First-principles data

At the r²SCAN+U+rVV10 shifted to the HSE06 gap level, NiCo3O8 (R-3m, no. 166) shows a calculated onset above band gap of 0.25 eV, an onset of direct absorption at 10 per μm of 2.73 eV, a direct absorption at 589 nm of 0.00 per μm and an efficiency of an ideal solar cell 0.5 μm thick by direct absorption of 12.0 %.